Computed values

DFT-HSE06 run on Cu2InBSe4 in I-4, no. 82 finished: ΔEf = -0.39 eV atom⁻¹
r²SCAN+rVV10 run on BaPdGe2 in Pmmn, no. 59 finished: ΔEf = -0.68 eV atom⁻¹
r²SCANh run on Cd8ZnBe7O16 in I-4, no. 82 finished: ΔEf = -1.92 eV atom⁻¹
r²SCAN+D4 run on Y6C2N in C2/m finished: ΔEf = -0.71 eV atom⁻¹
DFT-r2SCAN run on Zr4NbC4 in I4/m finished: ΔEf = -0.85 eV atom⁻¹
r²SCAN+rVV10 run on SrCa2P2 in Pnma, no. 62 finished: ΔEf = -1.31 eV atom⁻¹
r²SCAN+rVV10 run on Fe5Ni in Cmmm, no. 65 finished: ΔEf = -0.04 eV atom⁻¹
r²SCAN+rVV10 run on Ca2SnO4 in Pbam, no. 55 finished: ΔEf = -2.80 eV atom⁻¹
r²SCAN+rVV10 run on Ho6P5 in C2/m, no. 12 finished: ΔEf = -1.72 eV atom⁻¹
DFT-r2SCAN run on Ag16Hg8CrSi7O32 in P1 finished: ΔEf = -1.19 eV atom⁻¹
DFT-r2SCAN run on Ti3Al7 in Cmmm, no. 65 finished: ΔEf = -0.44 eV atom⁻¹
DFT-r2SCAN run on Sc2Pt in Pnma, no. 62 finished: ΔEf = -1.05 eV atom⁻¹